Benchmark for LaNi3Cu2 (P6/mmm)

Formation energy
- calculated, MACE-MPA-0 (machine-learned potential): -0.261 eV/atom
- calculated, optB86b-vdW: -0.273 eV/atom
- calculated, DFT-HSE06: -0.18 eV/atom
- calculated, DFT-r2SCAN: -0.216 eV/atom
- calculated, DFT-PBEsol: -0.244 eV/atom
- calculated, PET-OMat-S (machine-learned potential): -0.258 eV/atom
- calculated, DFT (LDA): -0.215 eV/atom
- calculated, r2SCAN+rVV10: -0.212 eV/atom
- expt.: -128.3 kJ/mol, or -0.2216 eV/atom (formation enthalpy, 298 K)

Debye temperature
- calculated, DFT-r2SCAN: 349 K
- expt.: 349.3 K (Haucke compound, polycrystal, calorimetric, low-temperature calorimetry)

Band gap
- calculated, optB86b-vdW: 0.00 eV
- calculated, N12: 0.00 eV
- calculated, DFT (LDA): 0.00 eV
- calculated, DFT-HSE06: 0.00 eV
- calculated, WC: 0.00 eV
- calculated, r2SCAN+SOC: 0.00 eV
- calculated, DFT-PBEsol: 0.00 eV
- calculated, DFT-r2SCAN: 0.00 eV
- calculated, LDA (VWN): 0.00 eV
- calculated, DFT-PBE: 0.00 eV
- calculated, HSEsol: 0.00 eV
- calculated, r2SCAN+rVV10: 0.00 eV
- calculated, SCAN: 0.00 eV
- calculated, optB88-vdW: 0.00 eV
- expt.: 0 eV (Haucke compound, a metal, no gap)